First-principles data

Compound  Symmetry  Functional  Result
NaCaPuCl6  P-31c  r2SCAN+U  total magnetic moment per atom 0.6 μ_B/atom
FrRbAu4P2  I-4m2  r2SCAN+rVV10  average Bader volume of Fr 45.8 Å^3; average Bader volume of Rb 32.8 Å^3; average Bader volume of Au 32.9 Å^3; average Bader volume of P 22.7 Å^3
Ba3Cu9Zn2  Immm  r2SCAN  plasma energy ħω_p 3.52 eV; root-mean-square Fermi velocity 5.06 ×10⁵ m/s; electrical resistivity times electron MFP 21.6 ×10⁻¹⁶ Ω m²; plasma frequency along the direction where it is lowest 2.30 eV; ħω_p (max) 4.44 eV; ρλ along the most favorable axis 14.4 ×10⁻¹⁶ Ω m²
YAu2Zn3  P6/mmm  r2SCAN  lightness (L*) 75; colour parameter a* 6; b* (CIELAB color) 3; chroma (C*ab) 7
GaNbVO6  P4_2nm  r2SCAN+U  formation energy -2.6 eV per atom
Lu5Au2Te2  Cmce  r2SCAN+rVV10  mean Bader effective charge QB of Lu 1.61 e; mean Bader effective charge QB of Au -2.52 e; mean Bader effective charge QB of Te -1.51 e
Tm2OsB6  Pbam  r2SCAN  imaginary part of the interband dielectric function at 3 eV 15; imaginary part of the interband dielectric function at 5 eV 9.9
Cs4YNp3S8  R-3m  r2SCAN+rVV10  average Bader volume of Cs 36.0 Å^3; average Bader volume of Y 15.0 Å^3; average Bader volume of Np 21.4 Å^3; average Bader volume of S 32.0 Å^3
PbZrSiO5  C2/c  r2SCAN shifted to the HSE06 gap + SOC  E_onset (direct absorption, α = 1/μm) 4.59 eV; calculated absorption onset relative to the band gap 0.28 eV; E_onset (direct absorption, α = 10/μm) 4.83 eV; direct absorption coefficient at 589 nm 0.00 per μm; theoretical maximum power conversion efficiency of a 0.5 μm thick solar cell from direct absorption 0.0 %
Cs2PbI3Cl  Immm  r2SCAN+rVV10  5p-projected electron count per Cs site in the occupied bands 6.0; occupied Cs 5p band center relative to the valence band maximum -7.96 eV; 6s-projected electron count per Pb site in the occupied bands 2.0; occupied Pb 6s band center relative to the valence band maximum -6.90 eV; 6p-projected electron count per Pb site in the occupied bands 1.5; 5p-projected electron count per I site in the occupied bands 5.5
CsRhGe  P4/nmm  HSE06  calculated Eg 0.0 eV
RbHSO4 (rubidium hydrogen sulphate)  P2_1/c  r2SCAN  mean Bader effective charge QB of Rb 0.92 e; mean Bader effective charge QB of H 0.66 e; mean Bader effective charge QB of S 4.04 e; mean Bader effective charge QB of O -1.40 e